First-principles data

(2×2)-O_fcc/Ir(111) at θ_O = 0.25, surface Ir atom (bonded to 9 Ir, and to S of the adsorbate; 1.1 Å below the adsorbate-free surface's top heavy atom) beside intact adsorbed BuSH, at a coverage of 0.98/nm² by r²SCAN ΔSCF on r²SCAN+rVV10 geometries (remark: its lab check passed, but had no case like this) → core-level Ir 4f7/2 binding energy (from the Fermi level, calibrated to one measured line) 60.49 eV, core-level Ir 4f7/2 binding-energy shift (relative to the substrate's own line) -0.32 eV, initial-state part of the Ir 4f7/2 shift (relative to the substrate's own line) -0.48 eV, final-state (screening) part of the Ir 4f7/2 shift (relative to the substrate's own line) 0.16 eV